formula	symmetry	system	method	remark	result
tetragonal Ni2CuSn	I-4m2	-	DFT-LDA	-	density of states N(E) averaged over approximately EF ± 0.2 eV 0.561 states/eV per atom; average Fermi velocity 5.590 10⁵ m/s
hexagonal Ti6BAs2	P-62m	-	GGA-PBEsol	-	density of states N(E) averaged over approximately EF ± 0.2 eV 0.390 states/eV per atom; GH 106.7 GPa; VRH Young's modulus 262.1 GPa; c11 310.1 GPa; c12 98.44 GPa; c13 95.09 GPa
hexagonal Ti6AlSi	P-6m2	-	LDA (VWN)	-	density of states N(E) averaged over approximately EF ± 0.2 eV 0.801 states/eV per atom
monoclinic TaW2Ru	Pm	-	LDA (VWN)	-	density of states N(E) averaged over approximately EF ± 0.2 eV 0.884 states/eV per atom; average Fermi velocity 4.001 10⁵ m/s
orthorhombic La3YSb4	Cmmm	-	HSE	-	density of states N(E) averaged over approximately EF ± 0.2 eV 0.078 states/eV per atom; GH 34.49 GPa; VRH Young's modulus 86.27 GPa; polycrystalline Poisson's ratio ν (Hill average) 0.251; vL (polycrystal) 4.108 km/s; polycrystalline transverse sound velocity 2.370 km/s
orthorhombic Zr2AgAl	Pmm2	lattice fixed to that of Zr2AgIn	r²SCAN	-	density of states N(E) averaged over approximately EF ± 0.2 eV 0.682 states/eV per atom; average Fermi velocity 3.277 10⁵ m/s; isotropically averaged Drude plasma energy 3.437 eV; ⟨ρλ⟩ (orientational average) 16.38 10⁻¹⁶ Ω m²
rhombohedral WMo	R3	-	HSE	-	density of states N(E) averaged over approximately EF ± 0.2 eV 0.331 states/eV per atom
tetragonal YTiInAl	P4mm	-	GGA-PBEsol	not the ground state	density of states N(E) averaged over approximately EF ± 0.2 eV 0.789 states/eV per atom; average Fermi velocity 2.527 10⁵ m/s; spin polarization near the Fermi level 6.70 %; c11 76.09 GPa; c12 94.13 GPa; c13 68.32 GPa